DFT results

r2SCAN+rVV10 gives V3MoO6 (space group R3) a net moment of 0.00 μB per atom.

HSE06+D3 predicts that TiGeTe₄ (space group Cmc2₁) has a net moment of 0.00 μB per atom.

r2SCAN+rVV10 gives GaZnAsS (space group R3m) a net moment of 0.00 μB per atom.

r2SCAN meta-GGA gives β-Y2Si2O7 (space group C2/m) a net moment of 0.00 μB per atom.

r2SCAN+rVV10 gives CdHo₂S₄ (space group Fd3̄m) (remark: 4f moments left out) a net moment of 0.00 μB per atom.

r2SCAN+rVV10 gives Zn₉Ni₂Y₃ (space group Immm) a net moment of 0.00 μB per atom.

r2SCAN meta-GGA predicts that NbTi₂C (space group C2/m) has a net moment of 0.00 μB per atom.

HSE06 hybrid DFT gives Cu2HgSiS4 (space group Pmn21) a net moment of 0.00 μB per atom.

HSE06+D3 predicts that LiKTe (space group P4/nmm) has a net moment of 0.00 μB per atom.

r2SCANh gives La3In5O12 (space group Pm) a net moment of 0.00 μB per atom.

r2SCAN+rVV10 gives Mo₃Se₃Br (space group R3̄) (remark: the magnetic order is undecided) a net moment of 0.13 μB per atom.

r2SCAN meta-GGA predicts that Ta₂Mg₂O₇ (space group C2/m) has a net moment of 0.00 μB per atom.

r2SCAN meta-GGA predicts that Y2B4C (space group Immm) has a net moment of 0.00 μB per atom.

r2SCAN+U gives FeMnLiF₆ (space group P321) a net moment of 0.00 μB per atom.

r2SCAN+rVV10 predicts that BiErCl₆ (space group C2) (remark: 4f moments left out) has a net moment of 0.00 μB per atom.

r2SCAN meta-GGA gives Co₂HfPa (space group P2₁/m) a net moment of 0.00 μB per atom.

OFR2 predicts that MnTa₂ (space group I4/mmm) has a net moment of 0.00 μB per atom.

r2SCAN meta-GGA gives AgCu₇ (space group Fm3̄m) a net moment of 0.00 μB per atom.

r2SCAN+rVV10 gives TmLiSiO₄ (space group Pnma) (remark: 4f moments left out) a net moment of 0.00 μB per atom.

r2SCAN+rVV10 gives Y₂GeTe₄ (space group C2/m) a net moment of 0.00 μB per atom.

r2SCAN meta-GGA predicts that ZnAg₃Sm₄ (space group P4/mmm) (remark: 4f moments left out) has a net moment of 0.00 μB per atom.

HSE06+D3 predicts that kesterite ZnCu₂GeTe₄ has a net moment of 0.00 μB per atom.

r2SCAN meta-GGA predicts that VAs (space group Cmcm) has a net moment of 0.00 μB per atom.

r2SCAN meta-GGA gives Al₂Ho₂Ge₃ (space group C2/m) (remark: 4f moments left out) a net moment of 0.00 μB per atom.

r2SCAN+rVV10 gives DyVO4 (space group I41/amd) (remark: 4f moments left out) a net moment of 0.00 μB per atom.

r2SCAN meta-GGA predicts that CuSrSeF (space group P4/nmm) has a net moment of 0.00 μB per atom.

r2SCAN meta-GGA gives Y6MnSi2S14 (space group P3) (remark: the magnetic order is undecided) a net moment of 0.22 μB per atom.

r2SCAN meta-GGA gives Sc3Rh4Al (space group R-3m) a net moment of 0.00 μB per atom.

r2SCAN+D4 predicts that ScAsS3 (space group P21/m) has a net moment of 0.00 μB per atom.

r2SCAN+U predicts that Mn₄CaO₈ (space group P1̄) has a net moment of 0.00 μB per atom.

r2SCAN+rVV10 predicts that Sc₅Sb₄Te (space group Immm) has a net moment of 0.00 μB per atom.

r2SCAN+rVV10 predicts that chalcopyrite SnMgSb₂ has a net moment of 0.00 μB per atom.